tetragonal BaRu2SbP (space group I4mm), in the unit cell of BaRu2AsP
functional: BLYP
DOS near EF (about ±0.2 eV): 0.392 states/eV per atom